Calculated properties

gas-phase dissociative ionization e⁻ + Co(OMe) → Co + OCH3⁺ (rearranged) + 2 e⁻
functional: r2SCAN-D4//ωB97X-D3(BJ)
remark: not checked against measurements; a ground state's spin is unsure
thermochemical threshold energy at 0 K: 10.35 eV

the gas-phase dissociative electron attachment e⁻ + Sb(OMe)2 → Sb(OMe)⁻ + OCH3
functional: CCSD(T)//ωB97X-D3(BJ)
remark: not checked against measurements
thermochemical threshold energy at 0 K: 1.75 eV

gas-phase ion-pair formation e⁻ + i-C3F7CN → CF3CFCN⁻ + CF3⁺ + e⁻, parent molecule: heptafluoroisobutyronitrile
functional: B2GP-PLYP-D3(BJ)//ωB97X-D3(BJ)
remark: not checked against measurements
thermochemical threshold energy at 0 K: 9.78 eV

OH⁻ formation from La(OH)2 by gas-phase DEA with loss of neutral La(OH)
functional: PBE0-D3(BJ)//ωB97X-D3(BJ)
remark: not checked against measurements
thermochemical threshold energy at 0 K: 3.54 eV